Q: What does OFR2 give for a neutral Ir-on-Ga antisite in Ir2Zn2Ga [P4/mbm] (30-atom cell, from the pure elements) (remark: doubtful: it includes the strain energy of another functional's geometry)?
A: The E_f is 2.16 eV.

Task: estimate the r2SCAN result for a neutral Ni vacancy in CaNi3Al2 [P6/mmm] (36-atom cell, from the pure elements).
Answer: E_f 1.57 eV